Simulation summary

1. PuRh2 (space group Fd-3m): PET-OMat-S (machine-learned potential) (remark: without LO-TO splitting) maximum zone-center phonon frequency (no LO-TO splitting) 278 cm^-1